Calculated properties

solid C12H28GeN2S2Te (SMILES CN(C)CC(C)(C)[S][Ge]1([Te-])[S]C(C)(C)C[N+]1(C)C), molecular crystal, space group P21/c, 4 formula units per primitive cell; rev-vdW-DF2; mean Ge–Te bond distance 2.516 angstrom; mean Ge–S bond distance 2.276 angstrom; mean Ge–N bond distance 2.245 angstrom; shortest intermolecular tellurium–hydrogen contact distance 2.91 angstrom; shortest intermolecular sulfur–carbon contact distance 3.50 angstrom; shortest intermolecular carbon–hydrogen contact distance 2.85 angstrom